ordered SbGaSe2Te0.5S0.5 (space group Pm) by DFT-PBE (remark: doubtful: it includes the strain energy of another functional's geometry) → SbGaSe2Te–SbGaSe2S mixing energy (Pm endmembers as reference) 17.10 meV atom⁻¹